Computed values

V_As× in palladium copper arsenide (Pd₄Cu₃As) (space group I4/mmm) (32-atom cell) was studied in LDA, where its N(E) within ~0.4 eV of E_F equals 0.376 states/eV per atom.

The (100) face of cobalt zirconium germanide (Co₂ZrGe₂) (space group I4/mmm) (7.5 Å film) was studied in r2SCAN, where its N(E) within ~0.2 eV of E_F equals 0.991 states/eV per atom.

Within HSE06, the V-Mo compound V₅Mo₃ (space group P4/mmm) is found to have a N(E) within ~0.2 eV of E_F of 0.877 states/eV per atom.

Ga substituting for Al (site 1 of 2) in MnAl3 (space group I4/mmm) (1 in 27) was studied in PBEsol+DMFT, where its maximum dynamically screened moment of a d shell in the paramagnetic state equals 1.726 μB and its maximum instantaneous local moment of a d shell equals 2.415 μB.

Within PBEsol, titanium arsenide(001) (space group P2₁3) (10.0 Å film) is found to have a surface energy per unit area of 1.41 J/m^2.

Within MS-PBEl, Ta_Ca (4-fold site) in Ca-Pd compound Ca₅Pd₂ (space group P1̄) (1 in 20) is found to have a N(E) within ~0.4 eV of E_F of 0.706 states/eV per atom.

Within SevenNet-0 (machine-learned potential), V_Si× in HfGeSi₂O₈ (space group Immm) (48-atom cell, from the pure elements) is found to have a formation enthalpy of 12.75 eV.

The (110) face of Au-Ag compound AuAg₄ (space group I4/m) (13.6 Å film) was studied in r2SCAN, where its calculated VBM–CBM gap equals 0.00 eV.

the Co-Au-Cu-Sn compound CoAuCuSn₃ (space group P3̄m1) was studied in PBEsol, where its average volume per atom equals 18.8 Å³/atom.

Within PET-OMat-S+D3(BJ) (machine-learned potential), hafnium iridium rhodium arsenide (Hf₄IrRh₃As₄) (space group P4̄3m) is found to have a formation energy from the elements of -0.93 eV per atom.

The (100) surface of KAgSe (space group P4/nmm) (17.8 Å film) was studied in PBEsol+D3(BJ), where its electron affinity χ equals 2.90 eV.

Si_Al (site 4 of 4) in Al₃P₂As (space group P4̄m2) (1 in 24) was studied in PET-OMat-S (machine-learned potential), where its substitution energy equals 1.08 eV.

Hf₄GaGeB₂ (space group Amm2) was studied in r2SCAN, where its N(E) within ~0.4 eV of E_F equals 0.478 states/eV per atom.

The (110) face of Co-Ni-Al compound Co₄NiAl₅ (space group P4/mmm) (4.0 Å film) was studied in r2SCAN, where its surface energy per unit area equals 2.40 J/m^2.

the Hf-Fe-Cu compound Hf₂Fe₂Cu (space group C2/c) was studied in PET-OMat-S (machine-learned potential), where its formation energy from the elements equals -0.14 eV per atom.

The (010) face of calcium magnesium oxide (Ca₂MgO₃) (space group Immm) (11.6 Å film) was studied in r2SCAN+D3(BJ), where its surface energy per unit area equals 1.00 J/m^2.

O_F (next to 1 Mg and 2 Mn) in magnesium manganese fluoride (MgMnF₄) (space group P2₁/c) (1 in 24) was studied in HSE06, where its calculated largest energy gap near the Fermi level equals 3.093 eV, its calculated HOMO-LUMO gap equals 3.093 eV, its net spin magnetic moment per cell equals 1 μB and its highest spin moment of any atom equals 4.441 μB.

A film, in (0001) orientation, of Fe-Co compound Fe₂Co₃ (about 10 Å thick ({111} on the underlying cubic axes), with Ni for the outermost Fe) was studied in BEEF-vdW, where its calculated VBM–CBM gap equals 0.00 eV.

the Sc-Au-Cu-Ga compound Sc₄Au₂CuGa (space group R3̄m) was studied in PBEsol, where its incompressibility equals 105 GPa.

Within r2SCAN, Si_Rh× in yttrium rhodium platinum silicide (YRhPtSi₂) (space group I4̄m2) (25-atom cell) is found to have an average outward relaxation of the first-neighbor shell around the defect of 0.073 Å and a largest host-atom relaxation distance of 0.073 Å.

Within MACE-MPA-0 (machine-learned potential), BaSr2CaSb2O (space group I4mm) is found to have an elastic constant C44 of 17.95 GPa, an ω_max(Γ) of the simulation cell of 255.9 1/cm, an enthalpy of mixing ΔH_mix from the I4mm end members BaSr₃Sb₂O and BaCa₃Sb₂O of 49.06 meV atom⁻¹, a Hill-averaged Poisson ratio of 0.240, an aggregate compressional wave velocity V_P of 3.723 km/s and a transverse elastic wave velocity in the polycrystal of 2.176 km/s.

The (101̄0) face of scandium iron indium germanide (Sc₃FeIn₃Ge₂) (space group P6̄2m) (6.1 Å film) was studied in LDA, where its calculated VBM–CBM gap equals 0.00 eV.

The (100) face of zirconium tantalum silicide (ZrTaSi) (space group P4/nmm) (9.5 Å film) was studied in r2SCAN, where its surface energy per unit area equals 2.57 J/m^2.

titanium vanadium chromium carbide (Ti₃V₂CrC₆) (space group C2/m) was studied in MS0, where its N(E) within ~0.4 eV of E_F equals 0.397 states/eV per atom.

Within LDA, copper zinc hafnium sulfide (Cu₂ZnHfS₄) (space group P4̄2m) is found to have an elastic constant C44 of 22.26 GPa, a Hill-averaged Poisson ratio of 0.406, an aggregate compressional wave velocity V_P of 4.754 km/s, a transverse elastic wave velocity in the polycrystal of 1.895 km/s and a θ_D from elastic constants of 241.0 K.

strontium iridium oxide (Sr₃IrO₆) (space group R3̄) was studied in HSE06 (remark: not the ground state; doubtful: two programs disagree under PBEsol), where its calculated HOMO-LUMO gap equals 1.980 eV and its highest spin moment of any atom equals 1.493 μB.

Ge₂TeSe₄S₂ (space group Cm) was studied in r2SCAN+rVV10, where its N(E) within ~0.4 eV of E_F equals 0.121 states/eV per atom and its enthalpy of mixing ΔH_mix from the C2/m end members Ge₂TeSe₆ and Ge₂TeS₆ equals 13.95 meV atom⁻¹.

Within DD-r2SCANH, a neutral Al interstitial in LiAlSi2O6 (space group C222) (40-atom cell) (remark: doubtful) is found to have a calculated largest energy gap near the Fermi level of 3.775 eV.

The (101̄1) face of Ti-Co compound Ti₇Co₆ (space group R3̄m) (12.5 Å film) was studied in PBEsol, where its N(E) within ~0.2 eV of E_F equals 1.251 states/eV per atom.

Within HSE06, Cd₄ZnS₄Se(010) (space group Imm2) (8.1 Å film) is found to have an electron affinity χ of 3.90 eV.

S_C in tantalum niobium carbide (Ta₄NbC₄) (space group I4/m) (1 in 16) was studied in HSE12s, where its N(E) within ~0.4 eV of E_F equals 0.290 states/eV per atom.

The (110) face of strontium lanthanum cobalt hydride (SrLaCoH₆) (space group F4̄3m) (10.3 Å film) was studied in PBEsol, where its slab thickness between the outermost nuclei equals 9.637 Å and its separation of the closest pair of atoms equals 1.590 Å.